DFT results

NaSbBr3F (P-1); r2SCAN meta-GGA; ε_elec from r2SCAN 3.70